Computed values

* hafnium zirconium oxide HfZrO₄ (space group Pc, monoclinic), Oᵢ–Si_Hf center, polar orthorhombic phase, Hf and Zr in alternate (001) planes, charge +2, at a 4-fold site of O, C1 symmetry, local vibrational mode: the 4th highest of 5, mainly a stretch of O-Si: DFT (r2SCAN) (remark: its lab check passed, but had no case like this) mode frequency (harmonic) 874 cm-1, ω_harm (defect ²⁸Si → ³⁰Si) 865 cm-1, ¹⁸O-labelled mode wavenumber in the harmonic approximation (label replacing one ¹⁶O at 1.64 Å from the Si of the defect) 852 cm-1
* system of one Ne atom and an unsupported 1H-MoSe₂ monolayer with one vacant Se site in its upper face, at the saddle point for passage through the sheet: r2SCAN+rVV10 (remark: bonds of the sheet break open; new bonds form within the sheet) highest harmonic normal-mode frequency of the guest with all host atoms fixed 375 cm-1, 2nd highest harmonic wavenumber of the guest with the sheet frozen 201 cm-1, magnitude of the imaginary frequency along the path for a fixed sheet 150 cm-1
* [TaO(C₂H₃O₂)(OH)₄]2- (solvent: water), distorted octahedral, singlet, ligand bound by 1 carboxyl O; ligand, in any protonation state: acetate: ωB97M-V/SMD//B3LYP-D4 with no outer waters net atomic charge of tantalum from intrinsic atomic orbitals 1.86 e, IAO charge on the ethanoate ligand -0.74 e, average IAO charge per hydroxide ligand -0.56 e, IAO charge on the oxo ligand -0.89 e, IAO charge on the most positive H 0.382 e
* pristine (1̄11) facet of m-HfO₂, surface Hf atom (bonded to 6 O, and to O of the adsorbate; 0.9 Å below the adsorbate-free surface's top heavy atom; one of 2 alike) beside intact adsorbed CoCp(CO)2, coverage 0.76 × 10¹⁴ cm⁻²: r2SCAN on r2SCAN+rVV10 geometries (remark: less sure, as electrons probably drifted into a level that the hole pulls down) net Bader charge of the core-ionized hafnium atom, core-hole charge included 2.77 e
* conversion of Ta(CH₃)₂(NH₂)Cl₂* + H* to Ta(CH₃)(NH₂)Cl₂* + CH₄* on the N termination of ε-TaN(101̄1): r2SCAN+rVV10//rev-vdW-DF2 (remark: this method puts whole depositions too far uphill; a bond is so stretched that an adsorbate may be little more than its pieces) reaction energy relative to isolated adsorbed species, without coadsorbate interactions 0.08 eV
* β-Ga₂O₃, Va_Ga–S_O center, charge 0, spin 1/2, on the Ga site with 4 O at a mean 1.84 Å and the O site with 3 Ga at a mean 1.87 Å, about C1 symmetry, nucleus: Ga with 6 O at 1.95 to 2.13 Å, 3.43 Å from the atom with the most spin: DD-PBE0 on HSE06 geometries (remark: a lower, rearranged state exists; the isotropic part lacks core polarization) ⁶⁹Ga isotropic hyperfine coupling -27.4 MHz, anisotropic part (A∥ − a_iso)/2 of the ⁶⁹Ga hyperfine interaction 0.20 MHz
* the intermediate in the aqueous cleavage of the Si-O bond of Si(OSiH3)F2-OSiH3 (a cluster model of SiO2) by OH⁻, 4 further explicit waters, etchant at 1 mol/L, associative path; at this point: adduct: ωB97M-V/SMD//B3LYP-D4 Wiberg bond order (WBO) of the silicon–oxygen bond to the leaving group 0.64, charge of the central Si in Knizia's intrinsic atomic orbital scheme 1.93 e, net atomic charge of the leaving O from IAO population analysis -1.00 e
* rhombohedral LaAlO₃, Si_Al–Mg_Al center, lowest-energy configuration for each charge state: HSEsol (remark: rough, as the host's stress is far from linear; not checked against measurements) minimum principal component of the elastic dipole tensor for q = 0 (positive = expansive) 1.9 eV, P2 (q = 0), elastic dipole tensor eigenvalue with P1 ≤ P2 ≤ P3 (positive for expansion) 2.3 eV, elastic dipole tensor, max. principal value (q = 0, > 0 for expansion) 3.4 eV